Calculated properties

r²SCAN+rVV10//rev-vdW-DF2 predicts that H–N bond scission of NH* to H* + N* over Ru(10-15) (remark: the same calculation in rev-vdW-DF2 missed its lab check) has an activation barrier from the adsorbed reactant of 1.07 eV.
rev-vdW-DF2 gives MoOCl4* → MoCl4* + O* on Mo(110) precovered with 5.3 Cl/nm² (A = 1.12 nm²) (remark: this method missed its lab check on clean surfaces' barriers; the layer rearranges into a higher form than its reference, and a lower one may exist; it may split as it lands; the saddle has no imaginary mode on a rigid slab; the barrier may be too low, as DFT didn't follow the whole path) an activation barrier from the adsorbed reactant of 0.45 eV and a reverse activation barrier from the separately adsorbed products of 1.21 eV.